Li₂ScBiS₄ (space group C2/m, monoclinic) by DFT (PBEsol) => m_h* (harmonic average over directions) 0.655 m0, G_Hill 31.02 GPa, Young's modulus (Voigt–Reuss–Hill average) 77.25 GPa
In₂Ga₃Sb₅ (space group P1, triclinic), neutral Ga vacancy (site 2 of 3), 30 atoms per supercell by r2SCAN meta-GGA (remark: doubtful) => total magnetic moment per cell 1 Bohr magnetons, max. atomic spin moment m_s 0.114 Bohr magnetons
1T'-MoTe₂ by vdW-DF-cx => near-Fermi-level density of states (DOS, window half-width ≈ 0.4 eV) 0.361 states/eV per atom
gamma-TiCu, (001) facet, thickness t = 11.8 Å by r2SCAN meta-GGA => vacuum work function 4.25 eV
In, (001) film, about 13 Å thick, with Ti for the outermost In by DFT (PBE) => vacuum work function 3.54 eV
Rb₂PdC₂ (space group P3̄m1, trigonal), (112̄0) facet, thickness t = 5.5 Å by DFT (PBE) => mean nearest-neighbor separation 2.089 Å, geometric slab thickness excluding atomic radii 3.469 Å, smallest interatomic separation 1.272 Å
MgTa₂O₆ (space group Pmn2₁, orthorhombic), substitutional N impurity at the O site (site 4 of 4), 1 out of 24 by r2SCAN+D3(BJ) => total magnetic moment per cell 1 Bohr magnetons, max. atomic spin moment m_s 0.615 Bohr magnetons
HfPtS2Se2 (space group Pm), neutral S-on-Pt antisite, 24-atom cell, from the pure elements by PBE+D3(BJ) => ΔE_f 1.89 eV